Relaxed structures from a DFT study of the B20 CoSi(001) / 4 atomic planes of bcc Ta(110) / B20 CoSi(001) junction

They can include metastable forms and reference structures, such as a clean host or a free molecule. Learned potentials proposed many of the starting structures, and made any amorphous part.

One of the parted halves (50 Co and 50 Si atoms), relaxed in r2SCAN with the first 40 atoms held:
100
Lattice="9.6487 0 0 0 9.8377 0 0 0 44" pbc="T T F"
Co 8.28 0.739 6.5
Co 2.491 2.706 6.5
Co 6.35 4.674 6.5
Co 0.561 6.641 6.5
Co 4.421 8.609 6.5
Si 4.2 1.167 6.55
Si 8.06 3.135 6.55
Si 2.27 5.102 6.55
Si 6.13 7.07 6.55
Si 0.341 9.037 6.55
Co 2.33 0.159 7.418
Si 0.579 1.783 7.374
Co 6.19 2.127 7.418
Si 4.439 3.75 7.374
Co 0.4 4.094 7.418
Si 8.298 5.718 7.374
Co 4.26 6.062 7.418
Si 2.509 7.685 7.374
Co 8.119 8.029 7.418
Si 6.368 9.653 7.374
Co 3.861 1.965 8.701
Co 7.72 3.932 8.701
Co 1.931 5.9 8.701
Co 5.79 7.867 8.701
Co 0.001 9.835 8.701
Si 7.94 1.536 8.751
Si 2.151 3.503 8.751
Si 6.011 5.471 8.751
Si 0.221 7.438 8.751
Si 4.081 9.406 8.751
Co 5.951 0.577 9.619
Si 1.913 0.92 9.576
Co 0.162 2.544 9.619
Si 5.772 2.888 9.576
Co 4.021 4.512 9.619
Si 9.632 4.855 9.576
Co 7.881 6.479 9.619
Si 3.842 6.823 9.576
Co 2.091 8.447 9.619
Si 7.702 8.791 9.576
Co 8.278 0.744 10.909
Co 2.489 2.711 10.909
Co 6.349 4.679 10.909
Co 0.56 6.646 10.909
Co 4.419 8.614 10.909
Si 4.198 1.171 10.958
Si 8.057 3.139 10.958
Si 2.268 5.106 10.958
Si 6.128 7.074 10.958
Si 0.338 9.041 10.958
Co 2.328 0.163 11.814
Si 0.581 1.785 11.777
Co 6.187 2.13 11.815
Si 4.441 3.752 11.777
Co 0.399 4.098 11.815
Si 8.3 5.72 11.777
Co 4.258 6.065 11.814
Si 2.511 7.688 11.777
Co 8.117 8.033 11.814
Si 6.37 9.655 11.777
Co 0.011 0.006 13.106
Co 3.871 1.973 13.107
Co 7.73 3.941 13.107
Co 1.942 5.908 13.107
Co 5.8 7.876 13.107
Si 7.935 1.543 13.168
Si 2.146 3.51 13.168
Si 6.005 5.478 13.168
Si 0.216 7.445 13.168
Si 4.076 9.413 13.168
Co 5.95 0.562 13.996
Si 1.919 0.915 13.99
Co 0.162 2.529 13.995
Si 5.779 2.882 13.99
Co 4.022 4.496 13.995
Si 9.638 4.85 13.99
Co 7.88 6.464 13.995
Si 3.849 6.817 13.99
Co 2.091 8.432 13.996
Si 7.708 8.785 13.99
Co 8.32 0.744 15.281
Co 2.531 2.711 15.281
Co 6.391 4.679 15.28
Co 0.601 6.647 15.28
Co 4.46 8.614 15.281
Si 4.221 1.151 15.495
Si 8.081 3.119 15.494
Si 2.292 5.086 15.493
Si 6.152 7.054 15.494
Si 0.362 9.021 15.494
Co 2.319 0.12 16.092
Si 0.64 1.723 16.133
Co 6.18 2.088 16.093
Si 4.501 3.689 16.133
Co 0.391 4.057 16.092
Si 8.36 5.658 16.133
Co 4.251 6.023 16.092
Si 2.57 7.625 16.133
Co 8.109 7.991 16.092
Si 6.429 9.593 16.134

One of the parted halves (50 Co and 50 Si atoms, net moment 1 μB), relaxed in r2SCAN with the first 40 atoms held:
100
Lattice="9.6487 0 0 0 9.8377 0 0 0 44" pbc="T T F"
Co 8.28 0.739 6.5
Co 2.491 2.706 6.5
Co 6.35 4.674 6.5
Co 0.561 6.641 6.5
Co 4.421 8.609 6.5
Si 4.2 1.167 6.55
Si 8.06 3.135 6.55
Si 2.27 5.102 6.55
Si 6.13 7.07 6.55
Si 0.341 9.037 6.55
Co 2.33 0.159 7.418
Si 0.579 1.783 7.374
Co 6.19 2.127 7.418
Si 4.439 3.75 7.374
Co 0.4 4.094 7.418
Si 8.298 5.718 7.374
Co 4.26 6.062 7.418
Si 2.509 7.685 7.374
Co 8.119 8.029 7.418
Si 6.368 9.653 7.374
Co 3.861 1.965 8.701
Co 7.72 3.932 8.701
Co 1.931 5.9 8.701
Co 5.79 7.867 8.701
Co 0.001 9.835 8.701
Si 7.94 1.536 8.751
Si 2.151 3.503 8.751
Si 6.011 5.471 8.751
Si 0.221 7.438 8.751
Si 4.081 9.406 8.751
Co 5.951 0.577 9.619
Si 1.913 0.92 9.576
Co 0.162 2.544 9.619
Si 5.772 2.888 9.576
Co 4.021 4.512 9.619
Si 9.632 4.855 9.576
Co 7.881 6.479 9.619
Si 3.842 6.823 9.576
Co 2.091 8.447 9.619
Si 7.702 8.791 9.576
Co 8.278 0.734 10.913
Co 2.49 2.701 10.913
Co 6.349 4.669 10.913
Co 0.563 6.636 10.913
Co 4.416 8.606 10.912
Si 4.201 1.159 10.968
Si 8.058 3.131 10.975
Si 2.272 5.098 10.971
Si 6.129 7.067 10.968
Si 0.342 9.034 10.973
Co 2.331 0.156 11.831
Si 0.583 1.781 11.783
Co 6.187 2.12 11.844
Si 4.442 3.754 11.782
Co 0.402 4.093 11.83
Si 8.299 5.717 11.78
Co 4.261 6.057 11.832
Si 2.514 7.683 11.782
Co 8.123 8.03 11.829
Si 6.368 9.647 11.786
Co 0.01 0.018 13.12
Co 3.877 1.988 13.111
Co 7.731 3.95 13.123
Co 1.944 5.92 13.117
Co 5.801 7.876 13.121
Si 7.931 1.541 13.189
Si 2.142 3.507 13.185
Si 6.001 5.474 13.188
Si 0.212 7.441 13.184
Si 4.072 9.402 13.181
Co 5.928 0.57 14.007
Si 1.915 0.91 14.01
Co 0.154 2.525 14.018
Si 5.774 2.884 14.02
Co 4.012 4.495 14.02
Si 9.635 4.848 14.007
Co 7.875 6.465 14.017
Si 3.846 6.819 14.014
Co 2.084 8.424 14.015
Si 7.699 8.789 14.004
Co 8.323 0.72 15.295
Co 2.534 2.688 15.282
Co 6.395 4.657 15.299
Co 0.605 6.618 15.287
Co 4.471 8.602 15.298
Si 6.181 7.053 15.544
Si 4.251 1.16 15.559
Si 8.112 3.114 15.559
Si 2.326 5.083 15.57
Si 0.395 9.014 15.557
Co 2.346 0.12 16.149
Co 0.418 4.049 16.143
Co 8.135 7.985 16.148
Si 0.64 1.739 16.194
Co 6.199 2.093 16.171
Si 4.494 3.715 16.207
Si 8.356 5.671 16.188
Co 4.275 6.028 16.155
Si 2.568 7.645 16.195
Si 6.428 9.615 16.194

One of the parted halves (50 Co, 50 Si and 48 Ta atoms), relaxed in r2SCAN with the first 40 atoms held:
148
Lattice="9.6487 0 0 0 9.8377 0 0 0 44" pbc="T T F"
Co 0.09 1.111 33.784
Si 5.659 1.54 33.834
Co 3.949 3.078 33.784
Si 9.518 3.507 33.834
Co 7.809 5.046 33.784
Si 3.729 5.475 33.834
Co 2.02 7.013 33.784
Si 7.588 7.442 33.834
Co 5.879 8.981 33.784
Si 1.799 9.41 33.834
Si 7.827 0.187 34.659
Co 3.789 0.531 34.702
Si 2.038 2.155 34.659
Co 7.648 2.499 34.702
Si 5.897 4.123 34.659
Co 1.859 4.466 34.702
Si 0.108 6.09 34.659
Co 5.719 6.434 34.702
Si 3.968 8.058 34.659
Co 9.578 8.402 34.702
Co 1.46 0.369 35.985
Si 9.399 1.908 36.035
Co 5.319 2.337 35.985
Si 3.61 3.876 36.035
Co 9.179 4.304 35.985
Si 7.469 5.843 36.035
Co 3.389 6.272 35.985
Si 1.68 7.811 36.035
Co 7.249 8.239 35.985
Si 5.54 9.778 36.035
Co 7.409 0.949 36.903
Si 3.371 1.293 36.86
Co 1.62 2.916 36.903
Si 7.231 3.26 36.86
Co 5.48 4.884 36.903
Si 1.442 5.228 36.86
Co 9.339 6.851 36.903
Si 5.301 7.195 36.86
Co 3.55 8.819 36.903
Si 9.16 9.163 36.86
Ta 4.154 1.497 18.337
Ta 1.755 3.138 18.337
Ta 6.567 3.143 18.339
Ta 4.166 8.045 18.34
Ta 8.981 1.532 18.358
Ta 4.154 4.8 18.355
Ta 8.975 4.765 18.369
Ta 1.729 6.429 18.355
Ta 6.575 6.442 18.35
Ta 8.983 8.059 18.351
Ta 1.747 9.686 18.363
Ta 6.586 9.696 18.364
Ta 1.741 1.506 20.542
Ta 4.157 3.145 20.545
Ta 6.579 4.795 20.547
Ta 4.164 9.691 20.539
Ta 6.584 1.5 20.554
Ta 8.982 3.147 20.575
Ta 1.731 4.79 20.552
Ta 4.159 6.426 20.563
Ta 8.979 6.438 20.576
Ta 1.747 8.047 20.575
Ta 6.572 8.057 20.59
Ta 8.989 9.696 20.566
Ta 4.152 1.448 22.801
Ta 4.167 4.799 22.809
Ta 1.725 9.724 22.833
Ta 6.572 9.705 22.847
Ta 8.976 1.474 22.881
Ta 6.57 3.138 22.869
Ta 1.744 3.181 22.868
Ta 8.994 4.835 22.884
Ta 1.745 6.407 22.914
Ta 6.584 6.373 22.893
Ta 4.162 8.06 22.916
Ta 8.968 8.061 22.94
Ta 4.145 3.056 24.961
Ta 1.815 8.152 25.047
Ta 1.674 1.6 25.149
Ta 8.981 3.174 25.058
Ta 6.434 8.059 25.136
Ta 6.625 1.439 25.198
Ta 4.179 6.247 25.201
Ta 4.022 0.029 25.261
Ta 6.603 4.609 25.257
Ta 1.756 4.771 25.336
Ta 9.034 6.521 25.322
Ta 8.966 9.663 25.322
Co 5.303 2.414 27.123
Co 1.49 0.174 27.177
Si 9.41 1.801 27.184
Si 3.556 4.073 27.211
Co 9.155 4.47 27.167
Si 5.623 9.775 27.245
Si 7.381 5.997 27.3
Co 3.255 6.405 27.332
Co 7.377 8.289 27.304
Si 1.468 7.743 27.433
Si 3.351 1.369 27.665
Si 7.284 3.299 27.712
Si 5.301 7.277 27.827
Co 1.581 2.943 27.954
Co 5.471 4.976 28.039
Co 7.437 0.995 28.063
Si 1.397 5.258 28.053
Co 3.573 8.862 28.067
Si 9.221 9.179 28.081
Co 9.28 6.838 28.271
Co 3.933 3.073 29.287
Co 0.123 1.131 29.381
Si 5.656 1.562 29.372
Si 9.514 3.508 29.378
Co 7.783 5.001 29.372
Si 3.738 5.484 29.448
Co 5.889 8.976 29.381
Si 1.841 9.415 29.449
Co 2.014 7.014 29.499
Si 7.564 7.436 29.513
Si 7.834 0.201 30.238
Si 2.059 2.15 30.184
Si 5.889 4.101 30.187
Si 3.985 8.06 30.238
Co 3.82 0.542 30.28
Co 7.662 2.502 30.281
Co 1.865 4.446 30.29
Si 0.102 6.059 30.315
Co 5.718 6.425 30.319
Co 9.596 8.407 30.347
Co 1.467 0.386 31.583
Si 9.404 1.913 31.621
Co 5.314 2.344 31.559
Si 3.613 3.868 31.613
Co 9.181 4.283 31.589
Si 7.462 5.823 31.637
Co 3.4 6.268 31.603
Co 7.244 8.254 31.604
Si 5.537 9.794 31.629
Si 1.689 7.822 31.665
Si 3.376 1.297 32.439
Si 7.227 3.255 32.44
Co 7.41 0.951 32.491
Co 1.628 2.911 32.487
Co 5.478 4.869 32.487
Si 1.449 5.214 32.458
Co 9.333 6.843 32.505
Si 5.303 7.189 32.463
Co 3.56 8.825 32.5
Si 9.159 9.167 32.468

One of the parted halves (50 Co, 50 Si and 48 Ta atoms, net moment 0.8 μB), relaxed in r2SCAN with the first 40 atoms held:
148
Lattice="9.6487 0 0 0 9.8377 0 0 0 44" pbc="T T F"
Co 0.09 1.111 33.784
Si 5.659 1.54 33.834
Co 3.949 3.078 33.784
Si 9.518 3.507 33.834
Co 7.809 5.046 33.784
Si 3.729 5.475 33.834
Co 2.02 7.013 33.784
Si 7.588 7.442 33.834
Co 5.879 8.981 33.784
Si 1.799 9.41 33.834
Si 7.827 0.187 34.659
Co 3.789 0.531 34.702
Si 2.038 2.155 34.659
Co 7.648 2.499 34.702
Si 5.897 4.123 34.659
Co 1.859 4.466 34.702
Si 0.108 6.09 34.659
Co 5.719 6.434 34.702
Si 3.968 8.058 34.659
Co 9.578 8.402 34.702
Co 1.46 0.369 35.985
Si 9.399 1.908 36.035
Co 5.319 2.337 35.985
Si 3.61 3.876 36.035
Co 9.179 4.304 35.985
Si 7.469 5.843 36.035
Co 3.389 6.272 35.985
Si 1.68 7.811 36.035
Co 7.249 8.239 35.985
Si 5.54 9.778 36.035
Co 7.409 0.949 36.903
Si 3.371 1.293 36.86
Co 1.62 2.916 36.903
Si 7.231 3.26 36.86
Co 5.48 4.884 36.903
Si 1.442 5.228 36.86
Co 9.339 6.851 36.903
Si 5.301 7.195 36.86
Co 3.55 8.819 36.903
Si 9.16 9.163 36.86
Ta 4.17 1.52 18.318
Ta 8.999 1.547 18.338
Ta 1.761 3.155 18.315
Ta 6.581 3.16 18.317
Ta 4.167 4.815 18.336
Ta 8.992 4.781 18.349
Ta 1.739 6.451 18.337
Ta 6.586 6.461 18.33
Ta 4.186 8.061 18.319
Ta 8.997 8.08 18.332
Ta 1.762 9.701 18.344
Ta 6.593 9.714 18.345
Ta 1.752 1.523 20.521
Ta 6.596 1.519 20.535
Ta 4.17 3.163 20.527
Ta 1.744 4.808 20.529
Ta 6.591 4.813 20.527
Ta 4.172 6.444 20.543
Ta 4.177 9.709 20.519
Ta 9.002 9.714 20.547
Ta 8.995 3.164 20.555
Ta 8.991 6.456 20.557
Ta 1.76 8.065 20.559
Ta 6.584 8.076 20.57
Ta 4.163 1.467 22.782
Ta 1.757 3.2 22.848
Ta 6.582 3.158 22.848
Ta 4.179 4.819 22.788
Ta 1.736 9.743 22.813
Ta 6.583 9.725 22.828
Ta 8.987 1.493 22.861
Ta 9.006 4.851 22.864
Ta 1.757 6.422 22.894
Ta 6.595 6.391 22.871
Ta 4.174 8.078 22.898
Ta 8.98 8.078 22.922
Ta 4.152 3.074 24.942
Ta 8.996 3.196 25.037
Ta 1.825 8.173 25.027
Ta 1.682 1.615 25.128
Ta 6.445 8.075 25.11
Ta 4.037 0.048 25.247
Ta 6.64 1.468 25.176
Ta 6.612 4.626 25.239
Ta 4.193 6.273 25.188
Ta 1.769 4.792 25.314
Ta 9.044 6.538 25.31
Ta 8.971 9.677 25.302
Co 5.309 2.441 27.108
Co 1.489 0.183 27.162
Si 9.412 1.809 27.16
Si 3.555 4.084 27.192
Co 9.158 4.484 27.157
Si 5.645 9.788 27.213
Si 7.388 6.011 27.279
Co 3.26 6.411 27.324
Co 7.384 8.297 27.291
Si 1.465 7.746 27.408
Si 3.349 1.393 27.62
Si 7.293 3.305 27.68
Si 5.306 7.293 27.778
Co 1.581 2.957 27.943
Co 5.476 4.986 28.045
Si 1.4 5.267 28.038
Co 3.579 8.884 28.045
Co 7.441 1.006 28.052
Si 9.224 9.187 28.065
Co 9.282 6.844 28.266
Co 3.932 3.07 29.272
Co 0.117 1.14 29.368
Si 5.659 1.566 29.354
Si 9.512 3.509 29.366
Co 7.77 5.003 29.358
Si 3.727 5.487 29.432
Co 5.874 8.979 29.359
Si 1.833 9.419 29.429
Co 2.007 7.022 29.487
Si 7.562 7.45 29.495
Si 7.833 0.207 30.226
Si 2.051 2.156 30.165
Si 5.884 4.097 30.182
Si 3.976 8.064 30.223
Co 3.824 0.543 30.265
Co 7.661 2.506 30.277
Co 1.863 4.45 30.28
Si 0.103 6.069 30.31
Co 5.726 6.415 30.301
Co 9.595 8.413 30.339
Co 5.306 2.349 31.548
Co 1.47 0.395 31.567
Si 9.402 1.915 31.615
Si 3.609 3.873 31.601
Co 9.175 4.289 31.572
Si 7.461 5.83 31.633
Co 3.404 6.274 31.589
Co 7.236 8.261 31.588
Si 5.535 9.797 31.619
Si 1.688 7.829 31.656
Si 3.371 1.304 32.427
Si 7.222 3.261 32.425
Si 1.447 5.221 32.442
Si 5.298 7.197 32.447
Co 7.405 0.955 32.487
Co 1.625 2.92 32.485
Co 5.473 4.873 32.484
Co 9.332 6.846 32.505
Co 3.557 8.833 32.495
Si 9.155 9.173 32.46
